According to RPBE//rev-vdW-DF2, the decomposition of *CH3OH to *CH3 and *OH on CO-modified Mo(110) (CO coverage 12.5 nm⁻²) (cell cross-section 1.12 nm^2) (remark: not checked against measurements) has a reaction energy (each species adsorbed separately) of 0.15 eV.

At the rev-vdW-DF2//r2SCAN+rVV10 level, the etch step *OH + *OH → *O + H2O(g) (H2O forming from OH and a neighbouring OH; once the site has reacted with 2 HBr) on bare anatase TiO2(101) (1.16 nm² cell) (remark: not checked against measurements; the initial surface may have a lower form) shows a reaction energy (to the separated products) of 1.12 eV and a reaction energy (to the adsorbed products, before desorption) of 0.45 eV.

According to RPBE//rev-vdW-DF2, Pt(PF3)2* dissociation into Pt(PF3)* and PF3* on Pt(111) (remark: this method puts whole depositions too far uphill) has a reaction energy (each species adsorbed separately) of -0.01 eV.

According to RPBE//rev-vdW-DF2, the reaction Al(CH3)F* → AlF* + CH3* on Al-terminated NiAl(100) (remark: this method puts whole depositions too far uphill) has a reaction energy (each species adsorbed separately) of -0.40 eV.

According to r2SCAN on r2SCAN+rVV10 geometries, the reaction As-As + H2 → As-H + H-As of one molecule with one As-As bond in As2Se3 with an amorphous structure (lowest located in a site search for this bond type) (remark: the same calculation in r2SCAN+rVV10 missed its lab check on reaction energies; a learned potential made the glass) has a reaction energy (from the free gas and the empty glass, negative if favourable) of 0.21 eV.

According to RPBE//rev-vdW-DF2, the elementary step Al(N(CH3)2)F2* ⟶ AlF2* + N(CH3)2* on Al/Ru-terminated RuAl(110) (remark: this method puts whole depositions too far uphill) has a reaction energy (each species adsorbed separately) of 0.55 eV.

According to r2SCAN+rVV10//rev-vdW-DF2, the reaction Ir(EtCp)(chd)* → Ir(cyclo[CH2CHCHCHCHCH])(EtCp)* + H* on Ir(100) (chd: 1,3-cyclohexadiene) (remark: this method puts whole depositions too far uphill; an adsorbed state has a lower form, perhaps behind a barrier; an adsorbate's ring lies on the surface, and has nearly left its metal) has a reaction energy (each species adsorbed separately) of -4.44 eV.

At the ωB97M-V//r2SCAN+rVV10 level, the reaction SiH2CH3* + H* → SiH2* + CH4(g) (elimination from an adsorbed fragment; the group's CH3 leaves with the other site's H) at the two atoms of one dimer (Ge-SiH2CH3 and Ge-H) on otherwise H-covered Ge(001)-2×1 (2.56 nm² cell) (remark: not checked against measurements) shows a reaction energy (to the separated products, at the best site found) of 1.16 eV.

At the rev-vdW-DF2//r2SCAN+rVV10 level, the reaction F* + SiMe3* → SiMe3F (ligand's removal by a reducing agent's fragment; following SiMe3F → SiMe3* + F*; the grafted Si is bonded to three Co of the surface) on uncovered Co(0001) surface (periodic surface cell, 0.84 nm²) (remark: not checked against measurements) shows a reaction energy (to the separated products) of -0.01 eV.

According to r2SCAN+rVV10, the reaction O-H* + O-Al(NMe2)2* → (O)2Al(NMe2)* + HNMe2 (later ligand exchange; following O-H* + Al(NMe2)3 → O-Al(NMe2)2* + HNMe2; the grafted Al is bonded to one O and one OH of the surface) on hydroxylated α-phase Al2O3(0001) at 15.3 bridging OH per nm² (slab area 1.37 nm² per cell) (remark: not checked against measurements) has a reaction energy (to the separated products) of 0.39 eV, a reaction energy (to the separated products, at the best site found) of -0.39 eV, a reaction energy (to the adsorbed products, before desorption) of -0.42 eV and a desorption energy of the gaseous product of 0.82 eV.

According to optB88-vdW//rev-vdW-DF2, the dissociation step C2(a) → 2 C(a) on Ni2Al3(10-11) with an outermost Al layer (remark: not checked against measurements) has a reaction energy (each species adsorbed separately) of -1.32 eV.

At the RPBE//rev-vdW-DF2 level, the HfSi(210) surface reaction SiBr3* → SiBr2* + Br* (Si-terminated slab, cell edges b < c < a) (remark: not checked against measurements) shows a reaction energy (each species adsorbed separately) of -0.33 eV.

At the HSE06-D3(BJ)//r2SCAN+rVV10 with a CCSD(T) cluster correction level, the etch step (*Si)SiCl3 → *SiCl + SiCl2(g) (SiCl2 leaving; once the site has reacted with 2 HCl) on Si(110) surface with each topmost Si atom bonded to one H atom (supercell cross-section 1.25 nm²) (remark: r2SCAN+rVV10 missed its lab check on desorption; may include the relief of strain in an etched pit; other bonds change too) shows a reaction energy (to the separated products) of -0.46 eV and a desorption energy of the gaseous product of 0.45 eV.

At the RPBE//rev-vdW-DF2 level, the elementary step CH2CCN* → CH2CC* + N* on the Al/Cu-terminated θ-CuAl2(101) surface (remark: not checked against measurements; the surface itself rearranges) shows a reaction energy (each species adsorbed separately) of -0.27 eV.

According to optB88-vdW//rev-vdW-DF2, the reaction SiH4* + Cl* → SiH3* + HCl* on Ni-terminated δ-Ni2Si(100) (axes b < a < c) precovered with 5.7 Cl per nm² (cell cross-section 1.05 nm^2) (remark: not checked against measurements; an adsorbed state may be short-lived) has a reaction energy (each species adsorbed separately) of 0.31 eV.

According to r2SCAN+rVV10, the etch step SF6(g) → 6 F (each on 3 Ti) + S (on 3 Ti) (SF6 breaking its S-F bond) on adsorbate-free TiN(111) ending in a top layer of Ti (0.93 nm^2 surface supercell) (remark: not checked against measurements; r2SCAN+rVV10's magnetism here may be an artefact) has a reaction energy (from the separated reactants to the product) of -24.75 eV.

According to rev-vdW-DF2//r2SCAN+rVV10, the ligand transfer F* + AlCl3 → Cl* + AlFCl2, which hands Cl to a top Ga atom (originally bonded to 5 F) on GaF3(01-12) at its fivefold site (2.01 nm^2 surface supercell) (remark: not checked against measurements; the ligand ends on another atom) has a reaction energy (from the separated reactants to the separated products) of -0.48 eV.

At the rev-vdW-DF2 level, the reaction HCN* → CH* + N* on Al/Co-terminated CoAl(110) precovered with 14.3 Al per nm² (0.91 nm² cell) (remark: not checked against measurements; the surface itself rearranges) shows a reaction energy (each species adsorbed separately) of -1.63 eV.

At the HSE06-D3(BJ)//r2SCAN+rVV10 level, the reaction SnH3* + H* → SnH2* + H2(g) (elimination from an adsorbed fragment; the group's H leaves with the other site's H) at two bonded surface atoms (Ge-SnH3 and Ge-H) on otherwise H-covered Si(110) (1.25 nm² cell) (remark: not checked against measurements) shows a reaction energy (to the separated products, at the best site found) of 1.28 eV.

At the RPBE//rev-vdW-DF2 level, the reaction Cu(CH3C(O)CHC(CH2)O)(acac)* → Cu(acac)* + CH3C(O)CHC(CH2)O* on Al/Cu-terminated η2-CuAl(001) (axes b < c < a) (acac: acetylacetonate) (remark: this method puts whole depositions too far uphill) shows a reaction energy (each species adsorbed separately) of -0.78 eV.

At the rev-vdW-DF2 on r2SCAN+rVV10 geometries level, the reaction Al-O + H2 → Al-H + H-O of one molecule with one Al-O bond in Zr2Al2O7 with an amorphous structure (at a 1.73 Å scissile bond chosen as representative, where the attacked aluminum has 4 O ligands and the leaving oxygen binds 2 Al and 1 Zr at 117° and 130° to the bond) (remark: the same calculation in r2SCAN+rVV10 missed its lab check on reaction energies; a learned potential made the glass; the search is unsure in glasses with a metal; the attacked bond doesn't fully break) shows a reaction energy (from the free gas and the empty glass, negative if favourable) of 1.21 eV.

At the RPBE//rev-vdW-DF2 level, the elementary step cyclo[C(CHCH3)CH(O)CHCHCH]* → cyclo[C(CHCH2)CH(O)CHCHCH]* + H* on the Rh(100) surface (remark: not checked against measurements) shows a reaction energy (each species adsorbed separately) of -0.16 eV.

At the HSE06-D3(BJ)//r2SCAN+rVV10 level, the ligand transfer O* + COF2 → O-COF* + F*, which hands F to a top Zr atom (originally bonded to 6 O) on clean monoclinic ZrO2(-111) surface (1.33 nm^2 surface supercell) (remark: not checked against measurements; the ligand ends on another atom) shows a reaction energy (from the separated reactants to the product) of -2.84 eV.

According to rev-vdW-DF2 on r2SCAN+rVV10 geometries, the reaction Si-OH + HBr → Si-Br + H2O of one molecule with one Si-OH bond in amorphous SiO2 with one OH group per six Si atoms (Si36O75H6 model) (one representative site: d(Si–O) = 1.61 Å, ∠Si–O–H = 120°, attacked Si neighbors 4 O, leaving O neighbors 1 H + 1 Si) (remark: the same calculation in r2SCAN+rVV10 missed its lab check on reaction energies; the glass is a bond-switching model) has a reaction energy (from the free gas and the empty glass, with the by-product removed to the gas, negative if favourable) of 0.45 eV.